Simulation summary

Crystal  Case  Theory  Remark  Result
amorphous SiO2 with a surface OH density of 4.1 nm⁻²  band of the O-H stretch of hydrogen-bonded OH bonded to Si (the 3rd highest in wavenumber of 3 such; one mode per cell) at the reacting site after the step O-H* + SiMe3(NC4H8) → O-SiMe2(NC4H8)* + CH4, simulation cell of 1.5 nm²  r²SCAN+rVV10  not checked against measurements; one small patch, and a learned potential made the glass; the product may have lower forms  surface-normal component of the infrared intensity per cell 220 km/mol
hydroxylated m-HfO2(001) at a bridging OH coverage of 7.6 nm⁻²  surface Hf atom (bonded to 6 O, and to F of the adsorbate; 1.1 Å below the adsorbate-free surface's top heavy atom) beside intact adsorbed MoF6, areal coverage of 0.95 per square nanometer  PBEsol ΔSCF on r²SCAN+rVV10 geometries  its lab check passed, but had no case like this; at best metastable, as a reacted form is lower; less sure for a transition metal in a compound  hafnium 4f7/2 core-electron binding energy shift (ΔCEBE) from the same level in the substrate 0.42 eV